Calculations on Ba3SrAl8 intermetallic (P4/mmm) with a learned potential, which relaxed it where DFT didn't yield a volume of the structure optimised with an ML potential alone of 28.35 A^3/atom, a formation energy (MLIP relaxation, no DFT) of -0.266 eV/atom and a ΔE_hull from MLFF-only structural relaxation of 44 meV atom⁻¹.
With a learned potential, which relaxed it where DFT didn't, we obtain for sodium calcium tantalum oxide (NaCa9TaO12) (P3m1) a volume of the structure optimised with an ML potential alone of 13.93 A^3/atom, a formation energy (MLIP relaxation, no DFT) of -3.176 eV/atom and a ΔE_hull from MLFF-only structural relaxation of 57 meV atom⁻¹.
With a learned potential, which relaxed it where DFT didn't, we obtain for CoGe2TaS8 (Pm) a volume of the structure optimised with an ML potential alone of 18.71 A^3/atom, a formation energy (MLIP relaxation, no DFT) of -0.582 eV/atom and a ΔE_hull from MLFF-only structural relaxation of 66 meV atom⁻¹.
With a learned potential, which relaxed it where DFT didn't, we obtain for PrMg2 intermetallic (P-62m) a volume of the structure optimised with an ML potential alone of 27.42 A^3/atom, a formation energy (MLIP relaxation, no DFT) of -0.037 eV/atom and a ΔE_hull from MLFF-only structural relaxation of 79 meV atom⁻¹.
With the learned potential PET-MAD, at its own relaxed structure and not DFT's, we obtain for Bi2AuTe5 (R-3m) a volume of the structure optimised with an ML potential alone of 31.98 A^3/atom, a formation energy (MLIP relaxation, no DFT) of -0.144 eV/atom and a ΔE_hull from MLFF-only structural relaxation of 68 meV atom⁻¹.
Calculations on ScZr2Pt intermetallic (I-42m) with a learned potential, which relaxed it where DFT didn't yield a volume of the structure optimised with an ML potential alone of 20.80 A^3/atom, a formation energy (MLIP relaxation, no DFT) of -0.583 eV/atom and a ΔE_hull from MLFF-only structural relaxation of 96 meV atom⁻¹.
Calculations on calcium platinum gallium carbide (Ca2PtGaC6) (P-6m2) with a learned potential, which relaxed it where DFT didn't yield a volume of the structure optimised with an ML potential alone of 13.61 A^3/atom, a formation energy (MLIP relaxation, no DFT) of -0.342 eV/atom and a ΔE_hull from MLFF-only structural relaxation of -16 meV atom⁻¹.
Calculations on TiPtPb intermetallic (P4mm) with a learned potential, which relaxed it where DFT didn't yield a volume of the structure optimised with an ML potential alone of 19.97 A^3/atom, a formation energy (MLIP relaxation, no DFT) of -0.511 eV/atom and a ΔE_hull from MLFF-only structural relaxation of 116 meV atom⁻¹.
With a learned potential, which relaxed it where DFT didn't, we obtain for hafnium niobium sulfide (HfNbS) (P4/nmm) a volume of the structure optimised with an ML potential alone of 17.68 A^3/atom, a formation energy (MLIP relaxation, no DFT) of -1.098 eV/atom and a ΔE_hull from MLFF-only structural relaxation of 73 meV atom⁻¹.
Calculations on cesium copper titanium bromide (CsCuTiBr6) (P1) with the learned potential PET-MAD, at its own relaxed structure and not DFT's yield a volume of the structure optimised with an ML potential alone of 31.71 A^3/atom, a formation energy (MLIP relaxation, no DFT) of -1.326 eV/atom and a ΔE_hull from MLFF-only structural relaxation of 17 meV atom⁻¹.
Calculations on zirconium vanadium selenide (ZrVSe) (P4/nmm) with the learned potential PET-OMATPES, at its own relaxed structure and not DFT's yield a volume of the structure optimised with an ML potential alone of 19.75 A^3/atom, a formation energy (MLIP relaxation, no DFT) of -0.507 eV/atom and a ΔE_hull from MLFF-only structural relaxation of 532 meV atom⁻¹.
Calculations on Ba3MgAl8 intermetallic (P4/mmm) with a learned potential, which relaxed it where DFT didn't yield a volume of the structure optimised with an ML potential alone of 26.07 A^3/atom, a formation energy (MLIP relaxation, no DFT) of -0.249 eV/atom and a ΔE_hull from MLFF-only structural relaxation of 36 meV atom⁻¹.
Calculations on BaLaAl6 intermetallic (Amm2) with a learned potential, which relaxed it where DFT didn't yield a volume of the structure optimised with an ML potential alone of 23.73 A^3/atom, a formation energy (MLIP relaxation, no DFT) of -0.365 eV/atom and a ΔE_hull from MLFF-only structural relaxation of 33 meV atom⁻¹.
With a learned potential, which relaxed it where DFT didn't, we obtain for Rb2Cu9S6 (C2) a volume of the structure optimised with an ML potential alone of 17.25 A^3/atom, a formation energy (MLIP relaxation, no DFT) of -0.485 eV/atom and a ΔE_hull from MLFF-only structural relaxation of 26 meV atom⁻¹.
Calculations on YSnTaO6 (P312) with a learned potential, which relaxed it where DFT didn't yield a volume of the structure optimised with an ML potential alone of 12.90 A^3/atom, a formation energy (MLIP relaxation, no DFT) of -2.977 eV/atom and a ΔE_hull from MLFF-only structural relaxation of 103 meV atom⁻¹.
Calculations on Cs2Cu7Se4Te2 (Cmm2) with the learned potential PET-MAD, at its own relaxed structure and not DFT's yield a volume of the structure optimised with an ML potential alone of 23.29 A^3/atom, a formation energy (MLIP relaxation, no DFT) of -0.449 eV/atom and a ΔE_hull from MLFF-only structural relaxation of 19 meV atom⁻¹.
Calculations on Hf2Sn2N (P-3m1) with a learned potential, which relaxed it where DFT didn't yield a volume of the structure optimised with an ML potential alone of 19.50 A^3/atom, a formation energy (MLIP relaxation, no DFT) of -0.799 eV/atom and a ΔE_hull from MLFF-only structural relaxation of 199 meV atom⁻¹.
With the learned potential PET-MAD, at its own relaxed structure and not DFT's, we obtain for FGe2O4Tl3 (C2) a volume of the structure optimised with an ML potential alone of 20.47 A^3/atom, a formation energy (MLIP relaxation, no DFT) of -1.337 eV/atom and a ΔE_hull from MLFF-only structural relaxation of 134 meV atom⁻¹.
With a learned potential, which relaxed it where DFT didn't, we obtain for LiO8Sb3 (Cmmm) a volume of the structure optimised with an ML potential alone of 10.96 A^3/atom, a formation energy (MLIP relaxation, no DFT) of -1.736 eV/atom and a ΔE_hull from MLFF-only structural relaxation of 20 meV atom⁻¹.